Ti(CH3)Cp2 adsorbed on Al-terminated Al3Ti(110) / rev-vdW-DF2 / shortest Ti–Al bond length between adsorbate and surface: 2.98 angstrom / shortest C–Al bond length between adsorbate and surface: 2.17 angstrom / max. Ti-C bond length (adsorbate): 2.40 angstrom / r(Ti–H) within the adsorbate: 1.95 angstrom / r(C–H) within the adsorbate: 1.14 angstrom / maximum C–C bond distance in the adsorbate: 1.43 angstrom
Ti(CH3C(CH2)CH3)I3 adsorbed on Al-terminated γ-TiAl(110) / rev-vdW-DF2 (remark: some starts fell apart, so it may be short-lived) / shortest Ti–Al bond length between adsorbate and surface: 2.72 angstrom / shortest Ti-Ti bond length at the adsorbate/surface interface: 2.76 angstrom / shortest C–Al bond length between adsorbate and surface: 2.10 angstrom / shortest I–Al bond length between adsorbate and surface: 2.71 angstrom / r(Ti–C) within the adsorbate: 2.48 angstrom / maximum C–C bond distance in the adsorbate: 1.55 angstrom